## In2SeS [P-6m2, hexagonal]
r²SCAN+rVV10 results
calculated E_gap: 0.92 eV

## double perovskite Ca2FeIrO6(011) slab
r2SCAN results
surface energy γ: 1.40 J/m2

## AuInTe2 [I-42m, tetragonal]
r²SCAN+rVV10 results
bulk modulus B: 23 GPa

## Mn4Al11 [P-1, triclinic]
r²SCAN+DMFT at 600 K with a fixed double counting results
relative change in ρ at one-tenth of the assumed scattering rate: 7 %
κe(600 K) from paramagnetic DMFT: 3.4 W/m-K